optB88-vdW//rev-vdW-DF2 run on acac adsorbed on Ru(0001), acac: acetylacetonate (remark: the same calculation in rev-vdW-DF2 missed its lab check) finished: ΔE_form with CH4, H2O and H2 gases as the energy reference = 3.49 eV
RPBE//rev-vdW-DF2 run on Al(CH3)Cl adsorbate on Co(0001) (remark: the same calculation in rev-vdW-DF2 missed its lab check; some starts fell apart, so it may be short-lived) finished: formation energy referenced to solid Al and gas-phase CH4, HCl and H2 = -1.07 eV
HISS run on substitutional Cl at the O site in amorphous InGaZnO4 quenched at 270 K/ps, O site, pre-defect bonds 1.82/1.84 Å to Ga and 2.31 Å to In, EF = EC, vs. ½Cl2 and ½O2 (remark: a learned potential made the glass; not checked against measurements; one site in one model; may include the glass's own relaxation) finished: ΔEf (charge +1) = 3.08 eV
HISS run on N-for-O substitution in amorphous In-Ga oxide with 1 In to every 2 Ga, O site with bond lengths of 1.89, 2.10 Å (O–Ga) and 2.21, 2.24 Å (O–In) before defect formation, εF at the CBM, μ = ½E(N2) and ½E(O2) (remark: a learned potential made the glass; not checked against measurements, and a related check on crystals missed; a single hole may be bound too weakly; one site in one model) finished: ΔEf (charge 0) = 4.62 eV
rev-vdW-DF2 run on CH2CCHCC adsorbed on Al/Rh-terminated RhAl(110) (remark: this method missed its lab check) finished: ΔE_form (ref. CH4(g) and H2(g)) = 7.05 eV
r²SCAN+rVV10//rev-vdW-DF2 run on Rh(C2H4)2Cp adsorbed on Rh(111) precovered with 12.7 H per nm², 1.57 nm² cell (remark: the same calculation in rev-vdW-DF2 missed its lab check on clean surfaces; the slab's lower magnetic state isn't used) finished: formation energy (against Rh(C2H4)2Cp(g)) = -1.42 eV, adsorption energy penalty vs. the clean surface (positive = weaker binding) = 0.36 eV
HISS run on +2 charge state of the peroxide created when holes self-trap in amorphous 2:1:1 In-Ga-Zn oxide, on atoms up to a few Å from a valence-band-edge O atom initially bound to Ga at 1.88 Å and to Zn at 1.88 and 1.91 Å, Fermi energy at the conduction band edge, with respect to the perfect film (remark: a learned potential made the glass; not checked against measurements, and a related check on crystals missed; one site in one model) finished: ΔEf (charge +2) = 3.99 eV
optB88-vdW//rev-vdW-DF2 run on SiH2CH3 on the Si-terminated C49-TiSi2(021) surface (a < c < b) (remark: the same calculation in rev-vdW-DF2 missed its lab check) finished: ΔE_form with CH4, SiH4 and H2 gases as the energy reference = -0.78 eV
optB88-vdW//rev-vdW-DF2 run on Ti(CH2)Cl3/TiN(100) with mixed N/Ti termination (remark: the same calculation in rev-vdW-DF2 missed its lab check) finished: formation energy referenced to solid Ti and gas-phase CH4, HCl and H2 = -6.00 eV
optB88-vdW//rev-vdW-DF2 run on Al(CH2CHCH2)(N(CH3)2) adsorbed on Al/Ir-terminated IrAl(110) (remark: the same calculation in rev-vdW-DF2 missed its lab check) finished: formation energy referenced to solid Al and gas-phase CH4, NH3 and H2 = 1.77 eV
HSE06 (relaxed in HSE06) run on amorphous indium gallium zinc oxide (In:Ga:Zn = 3:1:2 in atomic ratio) with interstitial oxygen, local structure when q = 0: peroxide unit, one O bound to Ga/In at 1.89/2.25 Å, the other to In/In at 2.29/2.31 Å, EC − EF = 0, energy referred to ½O2 (remark: a learned potential made the glass; not checked against measurements, and a related check on crystals missed; one site in one model) finished: ΔEf (charge 0) = 0.73 eV, ΔEf (charge -2) = -0.81 eV
HSE06 run on interstitial F in amorphous In-Ga oxide (In:Ga = 2:1), mean over 7 sites with 2 In + 1 Ga around the defect's anion, Fermi level at the conduction band minimum, against ½F2 (remark: a learned potential made the glass; not checked against measurements) finished: ΔEf (charge -1) = -2.66 eV
r2SCAN run on an O vacancy near the interface of amorphous SiO2 on amorphous InGaZnO4, 0.7 Å into the amorphous InGaZnO4 from interface 2, at a site bonded to 1 In + 1 Si + 1 Zn, Fermi level at the VBM of amorphous InGaZnO4, against O2 molecules (remark: one site in one model; a lower structure may be missing; not checked against measurements) finished: ΔEf, charge state +2 = 0.46 eV
HISS run on one added water molecule (whole or as two hydroxyls) in amorphous Ga-Zn oxide (Ga:Zn = 1:2), at a site beside a void where it rests at charge 0 as two hydroxyls, with O bonded to Ga at 1.90 Å, Zn at 2.02 Å, Zn at 2.43 Å, and O bonded to Zn at 1.96 Å, Zn at 1.97 Å, Fermi level at the conduction band minimum, against water vapour (remark: a learned potential made the glass; not checked against measurements, and a related check on crystals missed; without dispersion; one site in one model) finished: ΔEf (charge 0) = -0.73 eV
r2SCAN run on isolated Ir adatom on an (331)-oriented fcc Ir surface, unreconstructed surface (remark: not checked against measurements; may include the magnetism of the slab's underside; uses lower magnetic states in which it wasn't relaxed) finished: formation energy with respect to the bulk = 0.81 eV
optB88-vdW//rev-vdW-DF2 run on adsorbed Ru(C2H4)F4 on Al-terminated RuAl(100) (remark: the same calculation in rev-vdW-DF2 missed its lab check) finished: formation energy referenced to solid Ru and gas-phase CH4, HF and H2 = -3.80 eV
r2SCAN run on missing O atom near the interface of a Si2N2O film on Si(001), d = 2.3 Å into a-Si2N2O from interface 2, 2 Si nearest neighbors, EF − EV(Si) = 0, O2-molecule chemical potential (remark: one site in one model; includes a wider rearrangement of the stack; not checked against measurements) finished: ΔEf, charge state +2 = 6.99 eV, ΔEf, charge state +1 = 6.71 eV
RPBE//rev-vdW-DF2 run on H adatom on Mo(321) already carrying 5.4 C atoms/nm², 1.11 nm² surface supercell (remark: the same calculation in rev-vdW-DF2 missed its lab check on clean surfaces; the surface itself rearranges; the layer rearranges into a lower form than its reference; the layer has a lower arrangement that the search missed) finished: formation energy E_f with respect to gaseous H2 = -0.90 eV, adsorption energy penalty vs. the clean surface (positive = weaker binding) = -0.21 eV
r²SCAN+rVV10//rev-vdW-DF2 run on Al(CH3)Cl/CoAl(110) with mixed Al/Co termination (remark: the same calculation in rev-vdW-DF2 missed its lab check; the slab's lower magnetic state isn't used) finished: formation energy referenced to solid Al and gas-phase CH4, HCl and H2 = -2.37 eV
HSE06 run on Cl at an interstitial site in amorphous In-Ga oxide (In:Ga = 1:5 at. ratio), at a site hosting a chloride anion at q = -1, Cl coordinated to two Ga (2.27 Å, 2.60 Å), EF = EC, ½Cl2 reference (remark: a learned potential made the glass; not checked against measurements; one site in one model) finished: ΔEf (charge -1) = -0.16 eV
HSE06 run on single N-for-O substitution in an amorphous oxide with cation composition In:Ga:Zn = 1:2:1, O site, pre-defect bonds 1.85/1.86 Å to Ga and 2.22 Å to In, EF = EC, vs. ½N2 and ½O2 (remark: a learned potential made the glass; not checked against measurements, and a related check on crystals missed; a single hole may be bound too weakly; one site in one model) finished: ΔEf (charge 0) = 4.60 eV
RPBE//rev-vdW-DF2 run on adsorbed NbF2 on Si-terminated NbSi2(10-12) (remark: the same calculation in rev-vdW-DF2 missed its lab check; the surface itself rearranges) finished: formation energy referenced to solid Nb and gas-phase HF and H2 = -2.42 eV
HSE06 run on Cl on O's site in amorphous In-Ga-Zn oxide (In:Ga:Zn = 5:1:6), at an O site originally bonded to Ga at 1.87 Å, Zn at 2.02 Å, Zn at 2.10 Å, Zn at 2.14 Å, Fermi level at the conduction band minimum, against ½Cl2 and ½O2 (remark: a learned potential made the glass; not checked against measurements; one site in one model; may include the glass's own relaxation) finished: ΔEf (charge +1) = 1.07 eV, ΔEf (charge -1) = 2.78 eV
HSE06 run on single Cl-for-O substitution in an amorphous oxide with cation composition In:Ga:Zn = 1:1:4, O site with bond lengths of 1.97, 1.97 Å (O–Zn) and 2.08, 2.48 Å (O–In) before defect formation, εF at the CBM, μ = ½E(Cl2) and ½E(O2) (remark: a learned potential made the glass; not checked against measurements; one site in one model; includes a lasting rearrangement of the glass) finished: ΔEf (charge +1) = 1.10 eV, ΔEf (charge -1) = 3.16 eV
HISS run on single F-for-O substitution in an amorphous oxide with cation composition In:Ga:Zn = 3:1:1, O site with original O–In bond lengths of 2.12, 2.24, 2.34 and 2.37 Å, EF at the CBM, referenced to ½F2 and ½O2 (remark: a learned potential made the glass; not checked against measurements; one site in one model; a lower form of another sort isn't counted) finished: ΔEf (charge +1) = -0.99 eV
HISS run on F-for-O substitution in amorphous In-Ga oxide with 1 In to every 1 Ga, threefold O site in the pristine host with Ga at 1.84 Å and In at 2.02 and 2.21 Å, EF = EC, ½F2 and ½O2 as references (remark: a learned potential made the glass; not checked against measurements; one site in one model) finished: ΔEf (charge +1) = -0.56 eV, ΔEf (charge -1) = 0.20 eV
HSE06 run on F on O's site in amorphous In-Ga-Zn oxide (In:Ga:Zn = 1:4:1), at an O site originally bonded to Ga at 1.90 Å, Ga at 1.90 Å, Ga at 1.92 Å, Fermi level at the conduction band minimum, against ½F2 and ½O2 (remark: a learned potential made the glass; not checked against measurements; one site in one model; may include the glass's own relaxation) finished: ΔEf (charge +1) = 0.07 eV
DD-PBE0 run on amorphous indium gallium oxide (In:Ga = 3:1) with self-trapped holes forming a peroxide defect of charge +2, within a few angstroms of a valence-band-edge oxygen atom, originally with indium neighbors at 2.03, 2.05 and 2.21 Å, Fermi energy at the conduction band edge, with respect to the perfect film (remark: a learned potential made the glass; not checked against measurements, and a related check on crystals missed; one site in one model) finished: ΔEf (charge +2) = 3.01 eV
r2SCAN run on H_i near the interface of Al0.25Ga0.75N grown pseudomorphically on GaN(0001), 2.5 Å into the GaN from interface 2, the N face, (000-1), of GaN against Al0.25Ga0.75N, bonded to 1 N at charge +1, bonded to 3 Ga at charge -1, Fermi level at the VBM of GaN, against H2 molecules (remark: one site in one model; not checked against measurements) finished: ΔEf, charge state +1 = -0.09 eV, ΔEf, charge state 0 = 2.93 eV, ΔEf, charge state -1 = 4.41 eV
optB88-vdW//rev-vdW-DF2 run on cyclo[CH2CH2CHCHCH] adsorbed on Co/Si-terminated CoSi(100) (remark: the same calculation in rev-vdW-DF2 missed its lab check) finished: ΔE_form (ref. CH4(g) and H2(g)) = 3.82 eV
HSE06 (relaxed in HSE06) run on single N-for-O substitution in an amorphous oxide with cation composition In:Ga:Zn = 1:1:2, O site, pre-defect bonds 1.84/1.88 Å to Ga and 1.97 Å to Zn, EF = EC, vs. ½N2 and ½O2 (remark: a learned potential made the glass; not checked against measurements, and a related check on crystals missed; one site in one model) finished: ΔEf (charge 0) = 4.30 eV, ΔEf (charge -1) = 3.70 eV
r2SCAN run on N-for-O substitution in amorphous In-Zn oxide with 1 In to every 5 Zn, threefold O site in the pristine host with Zn at 1.94 Å and In at 2.09 and 2.25 Å, EF = EC, ½N2 and ½O2 as references (remark: a learned potential made the glass; not checked against measurements, and a related check on crystals missed; one site in one model; may include the glass's own relaxation) finished: ΔEf (charge +1) = 4.39 eV, ΔEf (charge -1) = 4.11 eV